Calculated properties

| compound | space group | case | method | remark | result | expt. |
|---|---|---|---|---|---|---|
| Ni2Mo3O8 | P63mc | Cr substituting for Ni (4-fold site), 1 in 4 | PBEsol+SOC | doubtful: the moment doesn't fit the electron count, so bands are partly filled on this k-mesh | total magnetic moment per cell 9.025 Bohr magnetons; largest local magnetic moment (spin contribution) 3.073 Bohr magnetons; maximum on-site orbital magnetic moment (absolute value) 0.202 Bohr magnetons | - |
| K2CdSnS4 | I-4 | (100) surface, thickness t = 10.9 Å | vdW-DF2 | doubtful: it includes the strain energy of another functional's geometry | specific surface energy 0.3 J m⁻² | - |
| Pt3Si | C2/m | (010) surface, thickness t = 11.7 Å | vdW-DF2 | doubtful: it includes the strain energy of another functional's geometry | specific surface energy 1.0 J m⁻² | - |
| Ti5Ir6Zn | Immm | (001) surface, thickness t = 12.3 Å | HSE06 | - | vacuum work function 4.7 eV | - |
| CaPtSi | P2_13 | (001) surface, thickness t = 12.6 Å | PBEsol | - | DOS near EF (about ±0.2 eV) 0.481 states/eV per atom | - |
| SrAgAl2Si | Imm2 | (100) surface, thickness t = 6.3 Å | HSE06 | - | calculated band gap Eg 0.0 eV | - |
| MnCoZn2 | I4/mmm | - | SOGGA | - | DOS near EF (about ±0.2 eV) 0.484 states/eV per atom; ⟨vF⟩ 4.504 10⁵ m/s; spin polarization near the Fermi level -29.99 %; largest local magnetic moment (spin contribution) 3.320 Bohr magnetons | - |
| GdLa2O3 | P-3m1 | (10-10) surface, 9.2 Å film | HSE06 | - | vacuum work function 3.1 eV | - |
| HfZrCS | P-3m1 | neutral C interstitial, 32-atom cell, from the pure elements | PBEsol | - | E_f 3.2 eV | - |
| BaMgAuGa2 | Imm2 | (100) surface, thickness t = 6.7 Å | r2SCAN | - | ⟨dNN⟩ 2.779 Å; geometric slab thickness excluding atomic radii 4.512 Å; separation of the closest pair of atoms 2.563 Å | - |
| ordered Ba0.5Sr1.5NiO4 | Amm2 | - | HSE06 | - | calculated band gap Eg 0.0 eV | - |
| VHfTaC3 | I4mm | (110) surface, thickness t = 6.6 Å | PBEsol | - | vacuum work function 3.5 eV | - |
| CaFeNiAs2 | - | (100) slab, thickness: approx. 8 Å | r2SCAN | not the ground state | net spin moment 0.6 μB per atom | - |
| stannic sulfide (SnS2) | - | two-dimensional structure | HSEsol | - | ionization energy 7.4 eV | - |
| Ca4CuSe5 | Immm | - | PBEsol+DMFT | - | largest lasting magnetic moment of any d shell in the paramagnetic regime 0.054 Bohr magnetons; maximum equal-time d-shell moment 0.412 Bohr magnetons; mass enhancement m*/m 1.017 | - |
| La3NbO7 | C222_1 | - | HSE06 | - | calculated largest eigenvalue gap in the neighborhood of the Fermi level 4.603 eV; calculated electronic gap between occupied and empty levels 4.603 eV | La3NbO7 (phase not stated): band gap = 3.9 eV (powder) |
| AuInSn | Cm | substitutional Cd on the In site (site 2 of 4), sublattice concentration 1/12 | TM | - | DOS near EF (about ±0.4 eV) 0.376 states/eV per atom | - |
| ordered LaIr2As0.5P1.5 | P-4m2 | neutral vacancy on the Ir sublattice (site 3 of 3), simulation box of 30 atoms | PBEsol | - | DOS near EF (about ±0.4 eV) 0.479 states/eV per atom | - |
| TiSi3O8 | P3m1 | - | r2SCAN | - | harmonic mean of the directional hole effective masses 1.483 m_0 | - |
| Rb2ZnTe2 | Ibam | substitutional As on the Te site, sublattice concentration 1/12 | r2SCAN+rVV10 | - | total magnetic moment per cell 1 Bohr magnetons; largest local magnetic moment (spin contribution) 0.424 Bohr magnetons | - |
| Cr3HfTi2N6 | P3m1 | substitutional Mn on the Cr site (site 1 of 3), sublattice concentration 1/12 | r2SCAN | - | substitution energy 0.5 eV | - |
| Ta4Pt5Ge5 | P1 | substitutional Sn on the Ge site (9-fold site), sublattice concentration 1/10 | r2SCAN | - | substitution energy 0.1 eV | - |
| Ba3CaGe2O8 | P-3m1 | Se substituting for O (2-fold site), 1 in 16 | SevenNet-l3i5 (machine-learned potential) | - | substitution energy 2.9 eV | - |
| Pb3Sn2S4Se | I4mm | (100) surface, thickness t = 8.3 Å | LDA | - | EA 3.8 eV | - |